DFT results

orthorhombic Sr₂CdAs₂ in Cmc2₁, #36 by PBEsol → formation energy -0.97 eV/atom